Calculated properties

compound, system, theory, remark, "log₁₀ of the equilibrium fractional surface coverage of the undissociated molecule at 400 °C, reactions excluded"
amorphous SiO2 with 4.1 OH per nm², "MoOCl4 adsorbed on a full inhibitor layer of bis(dimethylamino)dimethylsilane (bound by SiMe2(NMe2)2 + H* → SiC4H12N* + C2H7N; 2.1 per nm²), 1.45 nm² cell, gas at 10 Pa", transition-state theory on HSE06-D3(BJ)//r²SCAN+rVV10, "not checked against measurements; one patch of a glass that a learned potential made; the adsorbed precursor is ionized, so this holds only at about one per cell; the slab has a lower form; with estimated vibrations", -6.7